formula; symmetry; functional; energy of the dominant peak in the electron energy-loss spectrum from time-dependent DFT [eV]
LiCaZn intermetallic; C2/m, No. 12; time-dependent r²SCAN; 10.7
Y5BS4; I4/m; time-dependent LDA; 17.8
In2AlP3; I-4m2; time-dependent r²SCAN; 14.9
Tl6TeO12; R-3, No. 148; time-dependent r²SCAN; 20.9